## Li3Ni3IO8 in R-3m
r2SCAN+U results
average nickel spin moment with its induced spin polarisation included: 2 μ_B

## Zr2Cr2Si2C in C2/m, no. 12
r²SCAN results
remark: With all its spins parallel, the crystal lies 70 meV per spin above this order in r2SCAN, which is far less than in the model. So its spins don't follow the model, and none of these values can be relied on
average chromium spin moment with its induced spin polarisation included: 1.36 μ_B

## K2Co(OH)6 in R-3, no. 148
r2SCAN+U results
average cobalt spin moment with its induced spin polarisation included: 1 μ_B

## BaLaCoNbO6 in P1, no. 1
r2SCAN+U results
average cobalt spin moment with its induced spin polarisation included: 3 μ_B

## Tb3ReO7 in Amm2, no. 38
r²SCAN results
remark: With all its spins parallel, the crystal lies 131 meV per spin above this order in r2SCAN, which is far more than in the model. So its spins don't follow the model, and none of these values can be relied on
average rhenium spin moment with its induced spin polarisation included: 1.86 μ_B

## tetragonal BiCoO3 in P4mm, no. 99
r²SCAN results
average cobalt spin moment with its induced spin polarisation included: 3.76 μ_B

## BaCuO2 in Cmcm, no. 63
r²SCAN results
average copper spin moment with its induced spin polarisation included: 0.57 μ_B

## CsNaFe2I8 in P-3, no. 147
r2SCAN+U+rVV10 results
average iron spin moment with its induced spin polarisation included: 5 μ_B

## BaGaWO5 in C2/c, no. 15
r2SCAN+U results
average tungsten spin moment with its induced spin polarisation included: 1 μ_B

## CuMgMn3O8 in C2/m, no. 12
r2SCAN+U results
average copper spin moment with its induced spin polarisation included: 1 μ_B

## K2PbNiO4 in C2, no. 5
r2SCAN+U results
average nickel spin moment with its induced spin polarisation included: 2 μ_B

## KTlFe2Br8 in P-1, no. 2
r2SCAN+U+rVV10 results
average iron spin moment with its induced spin polarisation included: 5 μ_B